DFT results

zinc-blende SnGe
functional: PET-OMAD-S (machine-learned potential)
V/N: 28.5 Å3/atom

trigonal TiNb3S8 (P-3m1, no. 164)
functional: r2SCAN+rVV10
V/N: 19.5 Å3/atom

tetragonal CrMoN2 (P4/mmm, no. 123)
functional: PBEsol
V/N: 9.3 Å3/atom

orthorhombic Au4CuGa (Cmmm, no. 65)
functional: r2SCAN
V/N: 16.1 Å3/atom

trigonal HfZrV2N4 (P3m1, no. 156)
functional: rev-vdW-DF2
V/N: 12.7 Å3/atom

tetragonal Co2PdGeSi2 (P4/mmm, no. 123)
functional: MS-PBEl
V/N: 12.2 Å3/atom

Ba2CuAg3O4 (C2/m)
functional: CHGNet 0.3.0 (machine-learned potential)
V/N: 19.0 Å3/atom

Gd2Cu2AlGa5 (Amm2)
functional: PET-OMat-S (machine-learned potential)
V/N: 18.4 Å3/atom